First-principles data

| compound | symmetry | system | method | remark | result |
|---|---|---|---|---|---|
| m-ZrO2 | - | Au substituting for Zr, N↑ − N↓ equivalent to 1 μB at q = 0 and 0 μB at q = -1 | HSE06 | one charge is never the lowest (negative U); from an extrapolated curve; such values missed their lab check | relaxation energy (charge 0, from the geometry of charge -1) 1.26 eV; Huang Rhys factor (charge 0, from the geometry of charge -1) 32 |
| β-Si3N4 | - | pair made of a N-site vacancy and C substituting for Si, at the N site with 3 Si neighbors (average distance 1.74 Å), spin moment 0 μB in the -1 charge state and 1 μB in the -2 charge state, with the -1 charge state in a metastable structure | DD-r2SCAN | such values missed their lab check | relaxation energy (charge -1, from the geometry of charge -2) 0.93 eV; Huang Rhys factor (charge -1, from the geometry of charge -2) 11; effective phonon energy (charge -1, along the -1/-2 configuration coordinate) 78 meV; relaxation energy (charge -2, from the geometry of charge -1) 0.94 eV; Huang Rhys factor (charge -2, from the geometry of charge -1) 11; effective phonon energy (charge -2, along the -1/-2 configuration coordinate) 78 meV |
| zinc-blende ZnS | #216 | Cu substituting for Zn, N↑ − N↓ equivalent to 1 μB at q = 0 and 0 μB at q = -1 | r2SCAN | such values missed their lab check | relaxation energy (charge 0, from the geometry of charge -1) 0.19 eV; Huang Rhys factor (charge 0, from the geometry of charge -1) 8.2; effective phonon energy (charge 0, along the 0/-1 configuration coordinate) 17 meV; relaxation energy (charge -1, from the geometry of charge 0) 0.21 eV; Huang Rhys factor (charge -1, from the geometry of charge 0) 8.7; effective phonon energy (charge -1, along the 0/-1 configuration coordinate) 18 meV |
| Hf1 O4 Zr1 | #7 | C substituting for O, O position, neighbour shell 1 Hf + 2 Zr averaging 2.11 Å, spin moment 0 μB at q = 0, 1 μB at q = -1, metastable at q = -1 | r2SCAN | one charge is never the lowest (negative U); a lower electronic state was found; such values missed their lab check | relaxation energy (charge 0, from the geometry of charge -1) 1.23 eV |
| wurtzite AlN | #186 | Al interstitial, N↑ − N↓ equivalent to 0 μB at q = +1 and 1 μB at q = 0 | HISS | such values missed their lab check | relaxation energy (charge +1, from the geometry of charge 0) 1.08 eV; Huang Rhys factor (charge +1, from the geometry of charge 0) 26; effective phonon energy (charge +1, along the +1/0 configuration coordinate) 36 meV; relaxation energy (charge 0, from the geometry of charge +1) 1.03 eV; Huang Rhys factor (charge 0, from the geometry of charge +1) 22; effective phonon energy (charge 0, along the +1/0 configuration coordinate) 40 meV |
| anatase TiO2 | I41/amd | N on O's site, net spin 1 μB at charge +6 and 0 μB at charge +5, in a metastable form at charge +5 | HSE06 | it has rearranged away from the named sites; one charge is never the lowest (negative U); an unsure charge correction; such values missed their lab check | relaxation energy (charge +6, from the geometry of charge +5) 1.67 eV; Huang Rhys factor (charge +6, from the geometry of charge +5) 49; effective phonon energy (charge +6, along the +6/+5 configuration coordinate) 30 meV; relaxation energy (charge +5, from the geometry of charge +6) 1.84 eV; Huang Rhys factor (charge +5, from the geometry of charge +6) 45; effective phonon energy (charge +5, along the +6/+5 configuration coordinate) 37 meV |
| HfO2 | Pca21 | N on O's site, on the O site with 3 Hf neighbours at a mean 2.10 Å, net spin 0 μB at charge +3 and 1 μB at charge +2 | r2SCAN | it has rearranged away from the named sites; from an extrapolated curve; such values missed their lab check | relaxation energy (charge +3, from the geometry of charge +2) 1.73 eV |
| α-GaN | - | pair made of a Ga-site vacancy and O substituting for N, N↑ − N↓ equivalent to 2 μB at q = 0 and 1 μB at q = -1 | DD-r2SCAN | the spin is unsure; such values missed their lab check | relaxation energy (charge 0, from the geometry of charge -1) 0.57 eV; Huang Rhys factor (charge 0, from the geometry of charge -1) 13; effective phonon energy (charge 0, along the 0/-1 configuration coordinate) 36 meV; relaxation energy (charge -1, from the geometry of charge 0) 0.64 eV; Huang Rhys factor (charge -1, from the geometry of charge 0) 15; effective phonon energy (charge -1, along the 0/-1 configuration coordinate) 38 meV |